First-principles data

addition MoOCl4(g) + N2H4(g) → Mo(NH2NH)(OH)Cl4(g) by ωB97M-V//ωB97X-D3(BJ) (remark: not checked against measurements) => activation enthalpy at 298 K relative to the separated reactants on the singlet surface 41.2 kJ mol⁻¹
gas-phase reaction Ti(iBu)Cl3 → TiHCl3 + Me2C=CH2 by CCSD(T)//PBE0-D3(BJ) (remark: not checked against measurements; the saddle lies below the separated products) => enthalpy of activation, ΔH‡, at T = 298 K for one step 112.0 kJ mol⁻¹
gas-phase reaction Si(CH3)3(OCH3) + Si(OH)3(Si(OH)3) → Si(CH3)3(Si(OH)3) + Si(OH)3(OCH3), second reactant: a molecular model of an oxygen vacancy, which is an Si-Si bond; surface modeled: silica by PBE0-D3(BJ)//ωB97X-D3(BJ) (remark: not checked against measurements) => activation enthalpy at 298 K relative to the separated reactants on the singlet surface 131.3 kJ mol⁻¹
gas-phase reaction Sn(OMe)4 + H2S → Sn(OMe)3(SH) + MeOH by ωB97M(2)//PBE0-D3(BJ) (remark: not checked against measurements; the reactants first form a complex; the barrier from the reactants' complex may be much higher) => one-step enthalpic barrier at 298 K, measured from the isolated reactants -0.8 kJ mol⁻¹
the gas-phase reaction Ga(iPr-amd) + H2O → Ga(OH) + HiPr-amd, iPr-amd: N,N'-diisopropylacetamidinato by ωB97M-V//PBE0-D3(BJ) (remark: not checked against measurements; the saddle lies below the separated products; the reactants first form a complex; the barrier from the reactants' complex may be much higher) => one-step enthalpic barrier at 298 K, measured from the isolated reactants -18.3 kJ mol⁻¹, ΔG^‡ at 298 K, 1 bar for one step, referenced to isolated reactants 35 kJ mol⁻¹, ΔG^‡ at 500 K, 1 bar for one step, referenced to isolated reactants 70 kJ mol⁻¹, ΔG^‡ at 700 K, 1 bar for one step, referenced to isolated reactants 104 kJ mol⁻¹
gas-phase reaction RhCp(cod) + NH3 → Rh(NH2)(cod) + CpH, cod: 1,5-cyclooctadiene by PBE0-D3(BJ) (remark: not checked against measurements; the saddle lies below the separated products; the barrier from the reactants' complex may be much higher) => one-step enthalpic barrier at 298 K, measured from the isolated reactants 145.7 kJ mol⁻¹, entropy of activation at 298 K and 1 bar (elementary step, from separated reactants) -154 J/(mol K)
gas-phase reaction AlMe2(vinyl) → AlHMe2 + C2H2 by ωB97M-V//PBE0-D3(BJ) in PySCF (remark: not checked against measurements) => enthalpy of activation, ΔH‡, at T = 298 K for one step 191.5 kJ mol⁻¹
gas-phase reaction MoOF4 + Si(NH2)(OSiH3)3 → MoO(NH2)F3 + SiF(OSiH3)3, second reactant: a molecular model of an amino group on oxide; surface modeled: silicon oxynitride by PW6B95-D3(BJ)//ωB97X-D3(BJ) (remark: not checked against measurements) => activation enthalpy at 298 K relative to the separated reactants on the singlet surface -20.3 kJ mol⁻¹
gas-phase silylation Rh(EtCp)(CO)2 + SiH4 → Rh(SiH3)(CO)2 + EtCpH, EtCpH: 1-ethylcyclopentadiene by PW6B95-D3(BJ)//ωB97X-D3(BJ) (remark: not checked against measurements; part of the path wasn't followed, so the barrier may be higher) => activation enthalpy at 298 K relative to the separated reactants on the singlet surface 135.8 kJ mol⁻¹
gas-phase reaction Ti(C5Me5)(OMe)3 + H2O → Ti(OH)(OMe)3 + C5Me5H by PBE0-D3(BJ) (remark: not checked against measurements; the barrier from the reactants' complex may be much higher) => one-step enthalpic barrier at 298 K, measured from the isolated reactants 104.1 kJ mol⁻¹, entropy of activation at 298 K and 1 bar (elementary step, from separated reactants) -155 J/(mol K)
gas-phase reaction B(NEtMe)3 → BH(NEtMe)2 + MeN=CHMe by PBE0-D3(BJ) (remark: not checked against measurements) => enthalpy of activation, ΔH‡, at T = 298 K for one step 277.3 kJ mol⁻¹, ΔS‡ (298 K, 1 bar), one step 12 J/(mol K)
gas-phase reaction between WF6 and SiH3 yielding WF5 and SiH3F by abstraction by r2SCAN-D4//ωB97X-D3(BJ) (remark: the same calculation in ωB97M-V missed its lab check on activation energies; strong spin-orbit coupling is left out) => doublet TS enthalpy relative to isolated reactants (T = 298 K) 19.8 kJ mol⁻¹
addition MoO2Cl2(g) + HCl(g) → MoO(OH)Cl3(g) by ωB97M-V//ωB97X-D3(BJ) (remark: not checked against measurements; part of the path wasn't followed, so the barrier may be higher) => activation enthalpy at 298 K relative to the separated reactants on the singlet surface 64.3 kJ mol⁻¹
ligand-exchange pathway from MoO2I2 + SiH2Cl2 to MoH(O)2I + SiHCl2I in the gas phase by PBE0-D3(BJ)//ωB97X-D3(BJ) (remark: not checked against measurements) => activation enthalpy at 298 K relative to the separated reactants on the singlet surface 93.8 kJ mol⁻¹
the gas-phase reaction GeH3(NEt2) → GeH4 + EtN=CHMe by PBE0-D3(BJ) (remark: not checked against measurements) => enthalpy of activation, ΔH‡, at T = 298 K for one step 299.9 kJ mol⁻¹, ΔS‡ (298 K, 1 bar), one step 4 J/(mol K)
gas-phase reaction MoH2Cp2 + Si(OH)2(OSiH3)2 → MoH(OSi(OH)(OSiH3)2)Cp2 + H2, second reactant: a molecular model of a geminal silanol; surface modeled: silica by PBE0-D3(BJ)//ωB97X-D3(BJ) (remark: not checked against measurements) => activation enthalpy at 298 K relative to the separated reactants on the singlet surface 152.3 kJ mol⁻¹